Simulation summary

1. Mg2MnTaO6 [P21/m, no. 11]: r²SCAN+U average manganese spin moment with its induced spin polarisation included 4 Bohr magnetons
2. Sc5Co2Te [I4/mcm]: r2SCAN average cobalt spin moment with its induced spin polarisation included 0.48 Bohr magnetons